First-principles data

VPdTe4, Cr substituting for V in a sheet, 1 in 6 by r²SCAN → DOS within ~0.4 eV of EF 0.451 states/eV per atom, spin polarization near the Fermi level 23.72 %, total spin moment per cell 8.704 μB, largest local magnetic moment (spin contribution) 3.076 μB
Zn6AuNi (space group P4/mmm, tetragonal), neutral interstitial oxygen (O_i), supercell size: 32 atoms by HISS → DOS within ~0.4 eV of EF 0.207 states/eV per atom
Ga2InBaGe (space group C2, monoclinic), tin-on-germanium substitution (Sn_Ge), site fraction 1/5 by r²SCAN → DOS within ~0.4 eV of EF 0.313 states/eV per atom
GaRuSc (space group P-62m, hexagonal), neutral antisite ruthenium on the gallium sublattice (Ru_Ga) (next to 3 Ru and 6 Sc), supercell size: 27 atoms by r²SCAN → DOS within ~0.4 eV of EF 0.538 states/eV per atom
PdFe2Nb8Sb4 (space group C2, monoclinic), hafnium-on-niobium substitution (Hf_Nb), site fraction 1/16 by GGA-PBEsol → DOS within ~0.4 eV of EF 0.789 states/eV per atom
LaScGa2 (space group P4/mmm) by GGA-PBEsol → DOS within ~0.4 eV of EF 0.624 states/eV per atom, G_VRH 35.58 GPa, Hill-averaged Young's modulus 91.37 GPa, elastic stiffness constant C11 87.27 GPa, elastic stiffness constant C12 64.61 GPa, elastic stiffness constant C13 53.93 GPa
Sr3LiPd3 (space group Cmcm) by GGA-PBEsol → DOS within ~0.4 eV of EF 0.420 states/eV per atom, G_VRH 20.32 GPa, Hill-averaged Young's modulus 53.07 GPa, Γ-point frequency of the computational cell's topmost phonon branch 369.9 cm^-1, isotropic Poisson ratio (VRH) 0.306, vL (polycrystal) 3.566 km/s
HfNbTe4 (space group P-3m1), Al substituting for Nb, 1 in 4 by rev-vdW-DF2 → DOS within ~0.4 eV of EF 0.412 states/eV per atom